With r2SCAN+D3(BJ)-ATM, we obtain for K₂RbBiF₆ [R3, #146] (+1% biaxial strain in the (11-20) plane) a theoretical band gap Eg of 5.34 eV. With PBEsol, we obtain for VTaGe₄ [C2/m, #12] (at 20 GPa) a theoretical band gap Eg of 0.00 eV. Calculations on Lu₃YO [Pm3̄m, #221] (at 0.5 GPa) with HSE12s yield a theoretical band gap Eg of 0.00 eV. With HSE06+D3(BJ), we obtain for 3R-TaS₂ (+2% biaxial strain in the (0001) plane, other dimensions held) a theoretical band gap Eg of 0.00 eV.